Simulation summary

KInS2 (R-3m) / r²SCAN, of the electrons alone, at long wavelengths / refractive index: 2.242 / birefringence: 0.320
BaLa2SiN4 (I-42d, no. 122) / r²SCAN, of the electrons alone, at long wavelengths / refractive index: 2.737 / birefringence: 0.056
KSbSe2 (R-3m, no. 166) / r²SCAN, of the electrons alone / refractive index: 3.048 / birefringence: 1.117
SrY2Si3O10 (P4/mmm, no. 123) / r²SCAN, of the electrons alone, at long wavelengths / refractive index: 1.909 / birefringence: 0.040
CsLuMo2O8 (P-3m1) / r²SCAN, of the electrons alone, at long wavelengths / refractive index: 1.684 / birefringence: 0.060
Pr2Ti2O5S2 (I4/mmm, no. 139) / r²SCAN, of the electrons alone, at long wavelengths / refractive index: 2.490 / birefringence: 0.015
AlB2P3O12 (C2, no. 5) / r²SCAN, of the electrons alone, at long wavelengths / refractive index: 1.547 / birefringence: 0.007
K2Th2P3F (P-6m2, no. 187) / r²SCAN, of the electrons alone, at long wavelengths / refractive index: 2.720 / birefringence: 1.045
Li3Sc(BO3)2 (C2, no. 5) / PBEsol, of the electrons alone, at long wavelengths / refractive index: 1.792 / birefringence: 0.082
Ba3Ti3O6(BO3)2 (P-62m, no. 189) / r²SCAN, of the electrons alone, at long wavelengths / refractive index: 2.142 / birefringence: 0.176
NaBaCoH6 (sodium barium cobalt hydride) (P63mc, no. 186) / r²SCAN, of the electrons alone, at long wavelengths / refractive index: 1.990 / birefringence: 0.075
nordenskiöldine (CaSn(BO3)2) / r²SCAN, of the electrons alone, at long wavelengths / refractive index: 1.758 / birefringence: 0.121 [experimental value: refractive index 1.778 (nordenskiöldine, dolomite type, at 589 nm, in the basal plane, natural mineral), size of the birefringence 0.118 (nordenskioldine)]